Computed values

amorphous In-Ga-Zn oxide (In:Ga:Zn = 2:1:3), O atom (neighbours Ga at 1.78 Å (which has 4 O), Zn at 1.88 Å (4 O), Zn at 1.97 Å (4 O)), defect-free, quenched sample 7; HSE06 ΔSCF on r²SCAN geometries (remark: not checked against measurements; a learned potential made the glass); O 1s binding energy relative to the average for oxygen in the defect-free film -0.25 eV
amorphous In-Ga-O with In:Ga = 3:1, O atom (of a hydroxyl; neighbours Ga at 2.04 Å (which has 5 O), In at 2.17 Å (5 O), In at 2.49 Å (5 O); H at 1.002 Å; 1.0 Å from the defect) at an O vacancy holding two H (charge +2; as one H on metal and a hydroxyl; the missing O was bonded to 3 In and 1 Ga; nearest metals Ga at 2.0 Å, In at 2.1 Å, In at 2.2 Å, In at 2.4 Å and In at 3.6 Å); r²SCAN ΔSCF (remark: a learned potential made the glass; without the cell's charged background, about 0.2 eV higher per unit of positive charge); O 1s binding energy relative to the average for oxygen in the defect-free film 1.31 eV
pristine C54 TiSi2(001), O atom (bonded to S, and to Ti of the surface) of intact adsorbed SO2, at a coverage of 0.64/nm²; r²SCAN ΔSCF on r²SCAN+rVV10 geometries (remark: not checked against measurements; the thin slab distorts; the surface is metastable, as it has a lower form; at best metastable, as a reacted form is lower); ΔBE(O 1s) vs. O bonded to S in SO2(g) (adsorbate-free surface work function Φ added) -4.53 eV; O 1s BE shift, initial-state part (adsorbate-free surface WF added, reference: O bonded to S in gas-phase SO2) -1.05 eV; O 1s BE shift due to final-state effects, referenced to O bound to S in SO2 vapor (WF of the adsorbate-free surface added to the BE) -3.48 eV
amorphous In-Ga-O with In:Ga = 2:1, O atom (neighbours Ga at 1.93 Å (which has 4 O), In at 2.10 Å (6 O), In at 2.17 Å (6 O), In at 2.34 Å (7 O)), undefected host, quenched structure no. 4; LAK ΔSCF on r²SCAN geometries (remark: not checked against measurements; a learned potential made the glass); O 1s binding energy relative to the average for oxygen in the defect-free film 0.10 eV
α-cristobalite SiO2 (101) with silanol number αOH = 4.9 nm⁻² (single silanols), O atom (in C4H13N2O3Si; bonded to H and O; accepting an H bond from O, donating an H bond to O) of the adsorbed product of the step O-SiH(NMe2)2* + O3 → O-SiH(NMe2)(NMeCH2-OOOH)* (earlier: SiH(NMe2)3 binds at O-H and loses NMe2 as HNMe2), at a coverage of 0.61/nm²; r²SCAN ΔSCF on r²SCAN+rVV10 geometries (remark: not checked against measurements; the product may have lower forms; less sure, as electrons probably drifted into a level that the hole pulls down); O 1s binding energy shift relative to O bonded to O in gas-phase O3 -2.36 eV; O 1s final-state shift with respect to O bound to O in gas-phase O3 -1.56 eV
a-InGaZnO (In:Ga:Zn = 1:3:6), O atom (neighbours Ga at 1.86 Å (which has 4 O), Zn at 2.02 Å (4 O), Zn at 2.03 Å (4 O), Zn at 2.11 Å (4 O)), undefected host, quenched structure no. 8; HSE06 ΔSCF on r²SCAN geometries (remark: not checked against measurements; a learned potential made the glass); O 1s binding energy relative to the average for oxygen in the defect-free film 0.45 eV
non-crystalline Al2O3 on the (-201) plane of beta-phase Ga2O3, O atom (bonded to 1 H at 0.96 Å and 3 Ga at 2.02 to 2.10 Å; bonded to the added H; 1.4 Å into the β-Ga2O3 from the interface) at an O vacancy with added 2 H (charge +2; 0.6 Å into the amorphous Al2O3 from the interface) in a stack; r²SCAN ΔSCF on HSE06 geometries (remark: atoms' shifts narrowly missed their lab check; one small model of the interface; the glass has partly ordered; atoms move off their sites); O 1s BE shift vs. the same atom without the defect 1.91 eV
amorphous Ga2O3, O atom (neighbours Ga at 1.83 Å (which has 5 O), Ga at 1.92 Å (5 O), Ga at 1.96 Å (5 O); 2.17 Å from the defect) at an O vacancy holding one H (charge +1; as H on metal; the missing O was bonded to 3 Ga; nearest metals Ga at 1.6 Å, Ga at 2.8 Å, Ga at 3.0 Å, Ga at 3.1 Å and Ga at 3.3 Å); r²SCAN ΔSCF (remark: not checked against measurements; a learned potential made the glass; without the cell's charged background, about 0.2 eV higher per unit of positive charge); O 1s binding energy relative to the average for oxygen in the defect-free film 0.53 eV
amorphous Ga-Zn-O with Ga:Zn = 1:5, O atom (of a hydroxyl; neighbours Zn at 1.97 Å (which has 4 O), Zn at 2.06 Å (3 O), Zn at 2.36 Å (5 O); H at 0.984 Å; 0.98 Å from the defect) at interstitial H (charge -1; as a hydroxyl; nearest metals Zn at 2.5 Å, Zn at 2.6 Å, Zn at 2.7 Å, Zn at 2.8 Å and Zn at 2.9 Å); HSE06 ΔSCF on r²SCAN geometries (remark: a learned potential made the glass; metals trap two of the electrons, and in HSE06 such forms are almost never as stable as charge +1; includes a lasting rearrangement of the glass; without the cell's charged background, about 0.2 eV higher per unit of positive charge); O 1s binding energy relative to the average for oxygen in the defect-free film 0.88 eV
a-Al2O3/a-In3GaZn2O8 stack, O atom (bonded to 2 Zn at 1.97 to 2.29 Å and 2 In at 2.14 to 2.21 Å; 2.6 Å from the defect's centre; 3.2 Å into the amorphous In3GaZn2O8 from the interface) at an O vacancy (charge 0; 5.2 Å into the amorphous In3GaZn2O8 from the interface) in a stack; HSE06 ΔSCF (remark: atoms' shifts narrowly missed their lab check; one small model of the interface); O 1s BE shift vs. the same atom without the defect -0.05 eV
4H-SiC with SiO2 films on its polar faces, O atom (bonded to 2 Si at 1.60 to 1.70 Å with an angle of 155°; 3.1 Å from the defect's centre; 1.0 Å into the amorphous SiO2 from the interface at the Si face (0001) of 4H-SiC) at an O vacancy with added F (charge -1; 0.8 Å into the amorphous SiO2 from the interface at the Si face (0001) of 4H-SiC) in a stack; PBEsol ΔSCF on HSE06 geometries (remark: atoms' shifts narrowly missed their lab check; one small model of the interface; the passivant doesn't stay bonded at the defect); O 1s BE shift vs. the same atom without the defect -1.11 eV; initial-state O 1s binding energy shift relative to the same atom in the defect-free structure -1.14 eV; ΔEB^final(O 1s), screening term only, vs. the same atom without the defect 0.03 eV
Mo(110)-(2×1) with 0.5 ML of O in threefold hollow sites, O atom (in C4H10O3P; bonded to P, and to Mo of the surface; accepting an H bond from O) of reacted BuPO3H2 (split into C4H10O3P (on Mo) and H (on O)), at a coverage of 0.55/nm²; r²SCAN ΔSCF on r²SCAN+rVV10 geometries (remark: not checked against measurements; other products may be lower); core-level O 1s binding-energy shift (relative to O bonded to P in gaseous BuPO3H2, after adding the adsorbate-free surface's work function) -0.09 eV; initial-state part of the O 1s shift (relative to O bonded to P in gaseous BuPO3H2, after adding the adsorbate-free surface's work function) 2.57 eV; final-state (screening) part of the O 1s shift (relative to O bonded to P in gaseous BuPO3H2, after adding the adsorbate-free surface's work function) -2.66 eV
amorphous Ta2O5 film with TiN(001) top and bottom electrodes and 5.2 × 10¹⁴ cm⁻² of extra oxygen, O atom (bonded to 1 Al at 1.79 Å and 1 Ta at 1.87 Å with an angle of 144°; bonded to the added Al; 2.0 Å into the amorphous Ta2O5 from the electrode's outer plane) at Al on Ti's site (0.3 Å outside the electrode's outer plane) in a stack; LAK ΔSCF on r²SCAN geometries (remark: atoms' shifts narrowly missed their lab check; one small model of the interface; the shift's zero is unsure by a few tenths of an eV); O 1s XPS chemical shift from the mean binding energy 3–5.5 Å from the metal electrode in defect-free amorphous Ta2O5 -0.57 eV
a-Al2O3/a-InGaZnO4 stack, O atom (bonded to 3 Al at 1.72 to 1.93 Å; 2.9 Å from the defect's centre; 2.9 Å into the amorphous Al2O3 from the interface) at an O vacancy with 2 N in place of 2 O beside it (charge +3; spin moment 1 μB; 0.5 Å into the amorphous Al2O3 from the interface) in a stack; HSE06 ΔSCF (remark: atoms' shifts narrowly missed their lab check; one small model of the interface; the mean of any spin-split line; includes a wider rearrangement of the stack; an unsure alignment; atoms move off their sites); O 1s binding energy shift relative to the average inside the defect-free amorphous Al2O3 0.95 eV
a-ZrO2/a-Al2O3 stack, O atom (bonded to 1 H at 0.98 Å and 2 Zr at 2.21 to 2.31 Å; bonded to the added H; 5.4 Å into the amorphous ZrO2 from the interface) at interstitial H (charge +1; 5.1 Å into the amorphous ZrO2 from the interface) in a stack; PBEsol ΔSCF on HSE06 geometries (remark: atoms' shifts narrowly missed their lab check; one small model of the interface; includes a wider rearrangement of the stack); O 1s BE shift vs. the same atom without the defect 1.53 eV; initial-state O 1s binding energy shift relative to the same atom in the defect-free structure 0.75 eV; ΔEB^final(O 1s), screening term only, vs. the same atom without the defect 0.78 eV
m-ZrO2, silver-on-zirconium substitution, charge -3, atom: O with 2 Zr at 1.95 to 2.05 Å and 1 Ag at 2.26 Å, 2.3 Å from the defect; HSE06 ΔSCF on r²SCAN geometries (remark: such values missed their lab check); O 1s core-level shift relative to the same site in the perfect crystal -1.16 eV; O 1s core-level binding energy shift relative to the average over O sites in the perfect crystal -1.41 eV